First-principles data

r²SCAN+rVV10 gives Fe(110) on Li3PO4(110) (lithiophosphate structure) (remark: this method failed a lab check: a work of adhesion's change between two substrates) a work of separation of 0.60 J m⁻², a work of adhesion (limited to the metal's work of cohesion) of 0.60 J m⁻² and a Young–Dupré contact angle of 142 deg.

r²SCAN with HSE06 band edges predicts that the Ni3Si/Si(111) interface, with H segregated at the interface (remark: this method failed its lab check) has an electron injection barrier of 0.60 eV and a hole injection barrier of 0.52 eV.

r²SCAN+rVV10 with HSE06 band edges gives I41/amd Mg2NF(001) on I4mm Pb2ZrTiO6(110) [perovskite (100)] a valence-band offset (Mg2NF minus Pb2ZrTiO6) of 0.20 eV.

r²SCAN+rVV10 predicts that orthorhombic ZnAs(100) on orthorhombic Si2CN4(100) has a work of separation of 0.53 J m⁻², a minimum distance across the interface d_min of 1.92 Å and an interface dipole barrier of -0.05 eV.

DFT (r2SCAN) gives the NiSb2/6H-SiC(000-1) interface a γ_int of 1.73 J m⁻².

r²SCAN+rVV10 with HSE06 band edges predicts that cubic ZnTe(100) covered by hexagonal CdS(10-10) has a valence-band offset (CdS minus ZnTe) of -1.13 eV and a conduction-band offset (CdS minus ZnTe) of -0.97 eV.

r²SCAN+rVV10 with HSE06 band edges predicts that trigonal CaMg2N2(0001) covered by TiO2(100) [P4_2/mnm] has a valence-band offset (TiO2 minus CaMg2N2) of -2.75 eV and a conduction-band offset (TiO2 minus CaMg2N2) of -2.68 eV.

hybrid DFT (HSE06) predicts that Sb segregated on the Si site at the C49-TiSi2(021)/Si(110) contact interface (sheet concentration of 1.19×10¹⁴ atoms/cm²) (remark: an idealized interface; the same calculation in r2SCAN failed its lab check) has a change in n-type Schottky barrier height (doped − undoped) of -0.15 eV.

HSE06 with r²SCAN's spin-orbit shift predicts that a MoTe2/MoSe2 van der Waals heterostructure has a calculated Eg(MoSe2) of 1.795 eV and a calculated Eg(MoTe2) of 1.367 eV.

r²SCAN+rVV10 with HSE06 band edges predicts that orthorhombic BaMgF4(010) covered by cubic GeTe(110) has a valence-band offset (GeTe minus BaMgF4) of 5.63 eV and a conduction-band offset (GeTe minus BaMgF4) of -3.55 eV.

a dielectric-dependent hybrid + SOC predicts that the SrTiO3/YxBi1−xGaO3 (x = 0.5) heterojunction grown on Y0.5Bi0.5GaO3(001) has a valence-band offset (SrTiO3 minus Y0.5Bi0.5GaO3) of -0.780 eV, a calculated Eg(SrTiO3) of 3.585 eV and a calculated Eg(Y0.5Bi0.5GaO3) of 4.293 eV.

r²SCAN+rVV10 with HSE06 band edges predicts that tetragonal Cu2HgGeS4(001) covered by cubic MgAl2O4(100) has a valence-band offset (MgAl2O4 minus Cu2HgGeS4) of -3.50 eV and a conduction-band offset (MgAl2O4 minus Cu2HgGeS4) of 2.68 eV.